Computed values

## TiI4 on unpassivated, bare W(110), coverage 0.88 × 10¹⁴ cm⁻², molecular state
vdW-DF2 results
remark: partly dissociated, with a bond stretched by over 18%; at best metastable, as a reacted form is lower in r2SCAN+rVV10
shortest bond from adsorbate Ti to surface W: 2.65 Å